Computed values

At the HSE06 on r²SCAN geometries level, an O atom (bonded to 3 Ga at 1.87 to 1.93 Å) in amorphous InGaZnO4 (cooled at 3 K/ps) (defect-free, quenched sample 8) (remark: such values missed their lab check; a learned potential made the glass) shows a quadrupole coupling C_Q of ¹⁷O of 4.90 MHz.